DFT results

* ReMoTe$_4$, nanosheet: DFT-r2SCAN WF 4.44 eV
* HfZrSn2Te8, sheet: DFT-PBEsol WF 5.18 eV
* titanium(IV) selenide, nanosheet: DFT-PBEsol WF 5.34 eV
* tantalum(IV) selenide, nanosheet, lattice parameters set to TaS$_2$ values: DFT-r2SCAN WF 5.42 eV
* YNbSe6, sheet: DFT-PBE (remark: doubtful) WF 5.66 eV
* WSSe, nanosheet, lattice parameters set to SnSSe values: WC (remark: doubtful) WF 5.29 eV
* ZrSeTe, nanosheet, in-plane uniaxial ε = +1%, ⊥ shortest lattice translation: DFT-r2SCAN WF 4.92 eV
* VNbS$_4$, nanosheet, +2% uniaxial strain along the shortest lattice vector, other dimensions fixed: DFT (LDA) (remark: doubtful) WF 6.17 eV
* HfZrSe2Te2, sheet, +3% uniaxial strain along a shortest lattice vector: DFT-PBEsol WF 5.06 eV
* TaSnSe$_4$, nanosheet, isotropic in-plane strain of -1%: DFT-PBE WF 5.24 eV
* V2MoReS8, sheet, +4.5% uniaxial strain in its plane, at right angles to a shortest lattice vector, other dimensions held: DFT-PBE WF 5.81 eV
* FeBiSbTe$_4$, nanosheet: DFT (LDA) WF 4.58 eV